Within HSE06, Zr3Cu2NiGa3 (space group P-62m, hexagonal) is found to have a density of states N(E) averaged over approximately EF ± 0.2 eV of 0.336 states/eV per atom.
BaAuIn3 (space group I4mm, tetragonal) (under biaxial strain of +2% in the (110) plane, other dimensions fixed) was studied in r2SCAN, where its density of states N(E) averaged over approximately EF ± 0.2 eV equals 0.389 states/eV per atom, its strain energy per atom equals 7.809 meV/atom and its direction-averaged in-plane stress σip (positive for tension) equals 2.120 GPa.
Within HSE06, LaYFe2Ge2Si4 (space group Amm2, orthorhombic) is found to have a density of states N(E) averaged over approximately EF ± 0.2 eV of 0.303 states/eV per atom.
Within PBEsol, Mn3HgS3Te (space group Pmm2, orthorhombic) (lattice parameters set to Mg3HgS3Te values) is found to have a density of states N(E) averaged over approximately EF ± 0.2 eV of 0.257 states/eV per atom, an electron spin polarization in an energy window around EF of -36.51 % and a maximum local spin moment of 4.364 μ_B.